formula; space group; system; method; γ_surf [J/m^2]
AuPt₂Sr₄; R3̄m; (101̄1) surface, film thickness 8.8 Å; DFT-r2SCAN; 0.6